r2SCAN+D3(BJ) predicts that La2GaSbTe6 in Cm (remark: without LO-TO splitting) has a maximum zone-center phonon frequency (no LO-TO splitting) of 243 cm⁻¹.
DFT-PBEsol gives Co7Ge (cobalt germanide) in Fm-3m (remark: without LO-TO splitting) a maximum zone-center phonon frequency (no LO-TO splitting) of 293 cm⁻¹.
hybrid DFT (HSE06) predicts that intermetallic Cr4Ga in I4/m (remark: without LO-TO splitting) has a maximum zone-center phonon frequency (no LO-TO splitting) of 358 cm⁻¹.
DFT (r2SCAN) gives Sc2TiGaC (scandium titanium gallium carbide) in P4/mmm (remark: without LO-TO splitting) a maximum zone-center phonon frequency (no LO-TO splitting) of 615 cm⁻¹.
SevenNet-0 (machine-learned potential) predicts that intermetallic MgYScPt2 in I-4m2 (remark: without LO-TO splitting) has a maximum zone-center phonon frequency (no LO-TO splitting) of 289 cm⁻¹.
DFT (r2SCAN) gives KHg2AlS4 in I222 (at 1 GPa) (remark: without LO-TO splitting) a maximum zone-center phonon frequency (no LO-TO splitting) of 443 cm⁻¹.
GFN1-xTB (tight binding) gives W3MoS5Se3 in P3m1 (+1.6% axial strain along [11-20] at fixed cross-section) (remark: doubtful: it relaxed to a cell whose proportions differ from the given one's by over 8%; without LO-TO splitting) a maximum zone-center phonon frequency (no LO-TO splitting) of 419 cm⁻¹.
DFT (r2SCAN) predicts that hexagonal zirconium monoxide (+0.8% axial strain in the [1-100] direction) (remark: without LO-TO splitting) has a maximum zone-center phonon frequency (no LO-TO splitting) of 523 cm⁻¹.
r2SCAN+D3(BJ)-ATM predicts that Ag2AlF5 in Immm (remark: without LO-TO splitting) has a maximum zone-center phonon frequency (no LO-TO splitting) of 604 cm⁻¹.
DFT-PBEsol gives Cd2ZnO3 (cadmium zinc oxide) in Cc (pressurized to 5 GPa) (remark: without LO-TO splitting) a maximum zone-center phonon frequency (no LO-TO splitting) of 537 cm⁻¹.
DFT-PBEsol gives InAl3P2As2 in Amm2 (+1.2% axial strain in the [100] direction) (remark: without LO-TO splitting) a maximum zone-center phonon frequency (no LO-TO splitting) of 399 cm⁻¹.
SevenNet-0 (machine-learned potential) gives CdGe2O5 in C2/c (remark: without LO-TO splitting) a maximum zone-center phonon frequency (no LO-TO splitting) of 804 cm⁻¹.